Calculated properties

Mg6Pd8SbAs (P2/m) / r2SCAN meta-GGA / atomic volume 16 Å3/atom
tetragonal Nb3Mo2Cu (#123) / r2SCAN-L / density of electronic states g(E) within roughly 0.2 eV on either side of the Fermi level 0.903 states/eV per atom
Al3NbW2Ag2 (Pmm2), at 3 GPa / HSE06 hybrid DFT / calculated band gap 0.0 eV
rhombohedral YNiCuZn (#160), +2% axial strain in the [11-20] direction / CHGNet 0.3.0 (machine-learned potential) / atomic volume 17 Å3/atom
tetragonal Pb2FeMoO6 (#87) / DFT (PBEsol) / net magnetic moment μ 0.4 μB/atom
ZrSeTe (I212121) / B1WC / calculated minimum direct band gap 2.268 eV / median energy of optical transitions 4.604 eV
tetragonal Ba4SbTe2Cl (#139) / SG4 / hole eff. mass (directional harmonic avg.) 0.306 mₑ / Hill-averaged shear modulus GH 16.25 GPa / E_Hill 40.92 GPa / elastic constant C11 75.42 GPa / elastic constant C12 7.58 GPa
monoclinic SrGe2I6 (#12), -2% (001) biaxial strain / B3LYP / calculated minimum direct band gap 3.562 eV
ScBiGa2O6 (P-3) / MACE-MPA-0 (machine-learned potential) / elastic constant C44 93.68 GPa / Poisson's ratio (Voigt–Reuss–Hill average) 0.315 / longitudinal wave velocity of the polycrystalline aggregate 6.078 km/s / speed of sound (shear waves, polycrystal) 3.160 km/s / Debye temperature from elastic constants 454.6 K
rhombohedral TiNb2Ru4Al (#160), ordered R3m structure with 25% unlike-atom pairs / r2SCAN meta-GGA / E_f -0.6 eV atom⁻¹
trigonal Hg5BeS3Se3 (#156) / r2SCAN meta-GGA / density ρ 7.223 g/cm³ / average nearest-neighbor distance ⟨dNN⟩ 2.476 Å / a 4.141 Å / unit-cell edge length c 20.83 Å / mean bond length between the Be site and its 4 nearest neighbours 2.374 Å
tetragonal WRu2Ni3Al4 (#99) / r2SCAN meta-GGA / atomic volume 13 Å3/atom
YGa6As7 (R3m) / r2SCAN meta-GGA / E_f -0.5 eV atom⁻¹
tetragonal TiCo5Ge4 (#123) / PET-OMat-S (machine-learned potential) / lowest zone-centre optic mode frequency (negative when imaginary) 42.21 cm^-1
tetragonal Ta5Nb4 (#139), -3% axial strain in the [001] direction / r2SCAN meta-GGA / density of electronic states g(E) within roughly 0.2 eV on either side of the Fermi level 1.337 states/eV per atom / strain energy 7.990 meV atom⁻¹ / uniaxial normal stress (compression negative) -4.594 GPa
trigonal NbCo2NiSi5 (#156), +0.5% axial strain in the [1-100] direction / MS1 / density of electronic states g(E) within roughly 0.2 eV on either side of the Fermi level 0.221 states/eV per atom